First-principles data

Q: What does LDA give for galena (PbS) (Fm-3m)?
A: The incompressibility is 66 GPa.
In experiments on PbS (Fm-3m), the bulk modulus is 62.8 GPa (rocksalt (B1)).

Task: estimate the PBE result for monoclinic PtFeB (Cm, #8).
Answer: cell volume per atom 11.1 Å3/atom

Q: What does CHGNet 0.3.0 (machine-learned potential) give for tetragonal Sc₂YN₃ (I4/mmm, #139)?
A: The cell volume per atom is 12.8 Å3/atom.

Q: What does GFN1-xTB (tight binding) give for rhombohedral WTi₄C₅ (R3̄m, #166) (+1.6% (0001) biaxial strain)?
A: The cell volume per atom is 9.7 Å3/atom.

Q: What does HSE06 give for zinc-blende ZnO?
A: The calculated band gap Eg is 2.23 eV.
Experimentally, it has a band gap of 3.27 eV (zinc blende).

Q: What does PBEsol give for rhombohedral Cu₃AgO₂ (R3̄m, #166) (remark: doubtful)?
A: The CBM effective mass is 0.80 m_0.

Task: estimate the vdW-DF-cx result for BaS (Pm-3m).
Answer: calculated band gap Eg 1.44 eV
When BaS (NaCl type, Fm-3m) is measured, the band gap is 3.81 eV (single crystal, 2 K, indirect, X conduction band to Gamma valence band).

Task: estimate the MACE-MPA-0 (machine-learned potential) result for tetragonal MoGeSi (P4/mmm, #123) (-0.75% (001) biaxial strain).
Answer: E_strain 2.379 meV atom⁻¹ and average in-plane stress (tensile positive) -3.565 GPa

Q: What does PBEsol give for trigonal Ge₃N₄ (P31c, #159) (-2% (0001) biaxial strain)?
A: The E_strain is 11.01 meV atom⁻¹ and the average in-plane stress (tensile positive) is -7.059 GPa.

Task: estimate the SevenNet-0 (machine-learned potential) result for tetragonal Pb₂Fe₂Sm (I4/mmm, #139).
Answer: cell volume per atom 20.7 Å3/atom

Q: What does r2SCAN give for trigonal Zn₂HgCdS₄ (P3m1, #156) (-2% (0001) biaxial strain)?
A: The calculated band gap Eg is 0.89 eV.

Task: estimate the PET-OMat-S (machine-learned potential) result for GaB2Al3Sb6 (P31m).
Answer: incompressibility 56 GPa

Task: estimate the PBE result for orthorhombic B₃N₂P (Imm2, #44) (-1.6% uniaxial strain parallel to [100]).
Answer: CBM effective mass 0.32 m_0

Task: estimate the PET-OMat-S (machine-learned potential) result for Rh2O3 (R-3c) (+3% biaxial strain in the (0001) plane).
Answer: E_strain 18.09 meV atom⁻¹ and average in-plane stress (tensile positive) 8.955 GPa

Task: estimate the HSE06 result for orthorhombic Ti₂BaCaO₆ (Pmm2, #25).
Answer: calculated band gap Eg 3.49 eV

Task: estimate the PET-OMat-S (machine-learned potential) result for CrFe3O6 (R3) (-1% biaxial strain in the (0001) plane).
Answer: cell volume per atom 10.4 Å3/atom